* B1 barium oxide, neutral oxygen vacancy (V$_{O}$), 32-atom cell: LAK (remark: doubtful: the moment doesn't fit the electron count, so bands are partly filled on this k-mesh) net spin magnetization integrated over the cell 1.773 Bohr magnetons, highest spin moment of any atom 0.045 Bohr magnetons
* CdZnO2 (space group P-4m2), neutral Zn vacancy, 32-atom cell: revPBE+D3(BJ) (remark: doubtful: the moment doesn't fit the electron count, so bands are partly filled on this k-mesh) net spin magnetization integrated over the cell 1.489 Bohr magnetons, highest spin moment of any atom 0.163 Bohr magnetons
* Zr3GeO8 (space group I-42m), Ta substituting for Zr (4-fold site), 1 in 6: PBEsol net spin magnetization integrated over the cell 0.974 Bohr magnetons, highest spin moment of any atom 0.470 Bohr magnetons
* corderoite (Hg$_{3}$S$_{2}$Cl$_{2}$) (space group I2$_{1}$3, No. 199), selenium at the chlorine position (Se$_{Cl}$), 12.5% Se: r2SCAN net spin magnetization integrated over the cell 1 Bohr magnetons, highest spin moment of any atom 0.537 Bohr magnetons
* Sc4InN5 (space group I4/m), Mn substituting for Sc, 1 in 12: WC (remark: doubtful: the moment doesn't fit the electron count, so bands are partly filled on this k-mesh) net spin magnetization integrated over the cell 2.654 Bohr magnetons, highest spin moment of any atom 2.888 Bohr magnetons
* Al6PAs4Sb (space group P3m1), neutral As vacancy (site 3 of 4), 48-atom cell: PBE (remark: doubtful: the moment doesn't fit the electron count, so bands are partly filled on this k-mesh) net spin magnetization integrated over the cell 0.529 Bohr magnetons, highest spin moment of any atom 0.024 Bohr magnetons
* GaAl$_{2}$As$_{3}$ (space group P3m1, No. 156), neutral gallium vacancy (V$_{Ga}$) (site 1 of 2), 36-atom cell: LDA (remark: doubtful) net spin magnetization integrated over the cell 0.368 Bohr magnetons, highest spin moment of any atom 0.194 Bohr magnetons
* ScInGaAlS6 (space group R3), Zn substituting for Ga, 1 in 4: WC (remark: doubtful) net spin magnetization integrated over the cell 0.126 Bohr magnetons, highest spin moment of any atom 0.009 Bohr magnetons
* Ni$_{3}$TeO$_{6}$ (nickel orthotellurate) (space group R3, No. 146), iron at the nickel position (Fe$_{Ni}$) (site 3 of 3), 1 in 12: PBEsol net spin magnetization integrated over the cell 6.074 Bohr magnetons, highest spin moment of any atom 1.441 Bohr magnetons
* SnPtS$_{2}$Se$_{2}$ (space group P3m1, No. 156), antimony at the sulfur position (Sb$_{S}$) (site 2 of 2), 1 in 8: HSEsol (remark: doubtful) net spin magnetization integrated over the cell 0.500 Bohr magnetons, highest spin moment of any atom 0.056 Bohr magnetons
* GeSi$_{5}$N$_{8}$ (space group Pm, No. 6), indium at the silicon position (In$_{Si}$) (site 5 of 5), 1 in 15: rev-vdW-DF2 (remark: doubtful: the moment doesn't fit the electron count, so bands are partly filled on this k-mesh) net spin magnetization integrated over the cell 0.560 Bohr magnetons, highest spin moment of any atom 0.155 Bohr magnetons
* 4H-germanium carbide, neutral carbon vacancy (V$_{C}$) (site 1 of 2), under -2% of biaxial strain in the (0001) plane, 32-atom cell: LDA (remark: doubtful) net spin magnetization integrated over the cell 0.000 Bohr magnetons